Calculated properties

- C interstitial near the interface of SiO2 on the (0001) and (000-1) faces of 4H-SiC, model 3, 0.9 Å into the amorphous SiO2 from interface 1, the Si face, (0001), of 4H-SiC against SiO2, bonded to 1 C + 1 H at charge +2, bonded to 1 C + 1 H + 1 Si at charge -2, Fermi level at the VBM of 4H-SiC, against graphite: HISS (remark: one site in one model; the defect moves or rebonds away from this site; not checked against measurements) formation energy (charge +2) -0.75 eV, formation energy (charge +1) -0.13 eV, formation energy (charge 0) 1.21 eV, formation energy (charge -1) 5.14 eV, formation energy (charge -2) 9.58 eV
- W (Im-3m), Ti replacing W at a ⟨100⟩ dislocation of edge character, ⟨100⟩(011) slip system, dislocation line along ⟨011⟩, one defect every 8.9 Å along the dislocation: GGA-PBEsol distance from Ti to its nearest atom (in the bulk) 2.73 Å, Löwdin charge of Ti (in the bulk) 0.30 e